{"compound": "GeBiSb3Te7", "space_group": "P3m1", "system": "+0.5% (0001) biaxial strain", "method": "rev-vdW-DF2", "ε⊥ (normal to the (0001) plane) [%]": -0.549}
{"compound": "CoNiSi4", "space_group": "R-3m", "system": "+2% biaxial strain in the (0001) plane", "method": "DFT (PBEsol)", "remark": "doubtful", "ε⊥ (normal to the (0001) plane) [%]": -1.184}
{"compound": "Al2InGa3Sb6", "space_group": "P31m", "system": "-2.4% (0001) biaxial strain", "method": "DFT (PBEsol)", "ε⊥ (normal to the (0001) plane) [%]": 1.101}
{"compound": "α-Si3N4", "space_group": "P31c", "system": "+1.6% biaxial strain in the (0001) plane", "method": "DFT-LDA", "ε⊥ (normal to the (0001) plane) [%]": -0.883}
{"compound": "1T-PtSe2", "space_group": "P-3m1", "system": "-1% biaxial strain in the (0001) plane", "method": "PBE+D3(BJ)", "ε⊥ (normal to the (0001) plane) [%]": 1.459}
{"compound": "hafnium nitride (HfN)", "space_group": "P6_3/mmc", "system": "-1% (0001) biaxial strain", "method": "DFT (PBEsol)", "ε⊥ (normal to the (0001) plane) [%]": 0.515}
{"compound": "TaNbCN", "space_group": "P3m1", "system": "-2.4% (0001) biaxial strain", "method": "DFT (PBEsol)", "ε⊥ (normal to the (0001) plane) [%]": 1.347}
{"compound": "ordered CdS0.5Te0.5", "space_group": "P3m1", "system": "+3% (0001) biaxial strain", "method": "DFT (PBEsol)", "ε⊥ (normal to the (0001) plane) [%]": -2.545}